Calculated properties

[HSE06] Sb replacing Si near the interface of Si4O5N2 on Si(001), a-Si4O5N2 side, 1.2 Å from interface 2, local coordination 1 N + 3 O (remark: one site in one model; not converged with the cell's size; this method missed its lab check): optical (vertical) transition level ε_opt(+1→0) above the valence band edge of Si = 1.21 eV, structural relaxation energy after vertical charging, q = +1 to q = 0 = 0.36 eV, optical (vertical) transition level ε_opt(0→+1) above the valence band edge of Si = 0.35 eV, structural relaxation energy after vertical charging, q = 0 to q = +1 = 0.50 eV, ΔQ (+1/0) = 3.6 amu^½ Å
[HSE06] silicon vacancy close to the Si(001)/HfO2 interface, 1.6 Å into the Si from interface 2, the lower (001) face of Si against HfO2, at a site bonded to 4 Si (remark: one site in one model; a metastable level; a nearby site is lower; a lower state of another sort isn't counted; includes a wider rearrangement of the stack; not converged with the cell's size; a charge may be bound only by the small cell; this method missed its lab check; includes rebonding): optical (vertical) transition level ε_opt(0→-1) above the valence band edge of Si = 1.09 eV, structural relaxation energy after vertical charging, q = 0 to q = -1 = 0.72 eV, ΔQ (0/-1) = 22.1 amu^½ Å
[HSE06] H_i near the interfaces of the Hf0.5Zr0.5O2/SiO2/Si(001) stack, in amorphous SiO2, 1.3 Å from interface 1 (SiO2 on the top Si(001) surface), bonded to 1 Si for q = +1 and 1 Si for q = -1 (remark: one site in one model; its rebonding leaves an atom further out short of a bond; not converged with the cell's size; this method missed its lab check): optical (vertical) transition level ε_opt(0→+1) above the valence band edge of Si = 0.19 eV, structural relaxation energy after vertical charging, q = 0 to q = +1 = 0.15 eV, ΔQ (+1/0) = 2.1 amu^½ Å
[HSE06] Si vacancy near the interface in a HfO2/SiO2/Si(001) stack, in Si, d = 1.7 Å from interface 1 (top Si(001) face/SiO2), site CN = 4 (Si) (remark: one site in one model; includes a wider rearrangement of the stack; this method missed its lab check): optical (vertical) transition level ε_opt(0→-1) above the valence band edge of Si = 0.84 eV, structural relaxation energy after vertical charging, q = 0 to q = -1 = 0.20 eV, optical (vertical) transition level ε_opt(-1→0) above the valence band edge of Si = 0.47 eV, structural relaxation energy after vertical charging, q = -1 to q = 0 = 0.18 eV, ΔQ (0/-1) = 2.3 amu^½ Å